Computed values

r²SCAN+rVV10 run on K2TlInCl8 (#82) finished: average volume per atom = 29.2 Å3/atom
PBEsol run on MgY3O (#221), constrained to the MgSc3O lattice finished: lowest ω_opt(Γ) (< 0 if imaginary) = 133.8 cm^-1
PBEsol run on ZnNbF6 (#149), at 15 gigapascals (remark: without LO-TO splitting) finished: maximum zone-center phonon frequency (no LO-TO splitting) = 658 cm^-1
HSE06 run on AuCoP (#129), constrained to the RhCoP lattice finished: mean density of states in a window of roughly ±0.2 eV centred on EF = 0.552 states/eV per atom
r²SCAN run on Sc8S5O7 (#5) finished: average O-site bond length (4 nearest neighbors) = 2.188 Å
HSE06 run on Ga2Al3P2Sb3 (R3m) finished: formation enthalpy = -0.35 eV atom⁻¹
PBEsol run on Hf2TiSiO8 (#119), at 6 gigapascals finished: lowest ω_opt(Γ) (< 0 if imaginary) = 79.42 cm^-1, average κL at 300 K = 5.342 W/m·K, lattice thermal conductivity κ⊥ (normal to c) at 300 K = 5.350 W/m·K, lattice thermal conductivity parallel to c (300 K) = 5.327 W/m·K, average κL at 300 K (isotopically pure) = 5.354 W/m·K
LDA run on Tl2MoO2S2 (#15) (remark: doubtful) finished: electron effective mass = 1.55 m_0
PET-OMat-S (machine-learned potential) run on In2BP2Sb (#156) finished: lowest ω_opt(Γ) (< 0 if imaginary) = 39.59 cm^-1
HSE06 run on MgCdHg2Se4 (#121), -1.6% strain applied along the [100] axis (remark: without LO-TO splitting) finished: maximum zone-center phonon frequency (no LO-TO splitting) = 273 cm^-1
PBEsol run on ScGe2GaSeS4 (Cm), on the lattice of ScGe2SbSeS4 finished: mean nearest-neighbour distance = 2.466 Å, average Ga-site bond length (6 nearest neighbors) = 2.648 Å
EAM (force field) run on Mg5Ni (#123) (remark: doubtful: it relaxed to a cell whose proportions differ from the given one's by over 8%) finished: lowest ω_opt(Γ) (< 0 if imaginary) = 78.95 cm^-1
HSE06 run on SrSiNb2O8 (C2/m) finished: theoretical density = 4.082 g/cc, mean nearest-neighbour distance = 1.841 Å, length of lattice vector a = 8.785 Å, lattice constant b = 5.637 Å, length of lattice vector c = 7.057 Å, angle between the a and c axes of the conventional cell = 90.53 deg
TASK run on Al5P2As2Sb (#119), constrained to the Ga5P2As2Sb lattice finished: theoretical min. direct gap = 1.773 eV
HSE06 run on WFe4 (#139) finished: formation enthalpy = 0.15 eV atom⁻¹
PBEsol run on ordered SrSe0.75Te0.25 (#139) finished: lowest ω_opt(Γ) (< 0 if imaginary) = 57.68 cm^-1, one-third of the trace of the high-frequency dielectric tensor = 5.617, n_avg (long-wavelength limit, mean over directions) = 2.370, optical birefringence (extraordinary minus ordinary) = -0.001
r²SCAN+D3(BJ) run on Sb3ScSe2S2Te2 (#8) finished: formation enthalpy = -0.69 eV atom⁻¹
HSEsol+SOC run on Cr2MoVN4 (P3m1), +2.4% biaxial strain in the (0001) plane finished: theoretical band-gap energy = 0.00 eV
SevenNet-0 (machine-learned potential) run on Ta5Si (#166) finished: formation enthalpy = -0.10 eV atom⁻¹ [expt.: Ta5Si (phase not stated): formation enthalpy = -135 kJ/mol (298 K)]
PBEsol run on rock-salt SnSe (Fm-3m) finished: length of lattice vector a = 5.940 Å, theoretical density = 6.264 g/cc, mean nearest-neighbour distance = 2.970 Å, shortest Se–X distance (X in the first shell) = 2.970 Å, largest Se–ligand distance in the first coordination shell = 2.970 Å [expt.: a = 6.02 Å (cF8); SnSe (orthorhombic distorted rock salt, Pnma): density = 6.18 g/cm³ (300 K)]
HSE06 run on ordered CaAs0.25P2.75 (#1) finished: theoretical min. direct gap = 1.989 eV
PBEsol run on CsIn2ClBr2 (#139) finished: lowest ω_opt(Γ) (< 0 if imaginary) = 12.45 cm^-1
LDA run on MgLaPt2Al2 (#164) finished: formation enthalpy = -0.95 eV atom⁻¹
PET-OMAD-S (machine-learned potential) run on Heusler TaRu2Al (Fm-3m) finished: polycrystalline longitudinal elastic wave velocity vl = 5.905 km/s, vt (polycrystal) = 3.345 km/s, θD from the mean sound velocity = 456.1 K
PET-OMat-S (machine-learned potential) run on Nb2VAl3 (#12) finished: average volume per atom = 16.1 Å3/atom
PBEsol run on Pt2CuZn (#139) finished: average volume per atom = 13.6 Å3/atom
rVV10 run on Pb4SSeTe2 (Pm) finished: average volume per atom = 33.3 Å3/atom
PBEsol run on La3Y3Zn3AlGa2 (Imm2) finished: average volume per atom = 23.9 Å3/atom
HSE06 run on BeZn4S5 (#119), +2.4% biaxial strain parallel to (001), zero out-of-plane strain finished: theoretical band-gap energy = 3.47 eV
PET-OMat-S (machine-learned potential) run on ZrRuAl2 (Cmcm) (remark: doubtful: the cell is unstable against strain in DFT) finished: bulk modulus = 130 GPa
PBEsol run on stannite Ag2CdSnSe4, +3% (110) biaxial strain finished: lowest ω_opt(Γ) (< 0 if imaginary) = 30.94 cm^-1
HSE06 run on MgCu2-type NdPt2 finished: theoretical band-gap energy = 0.00 eV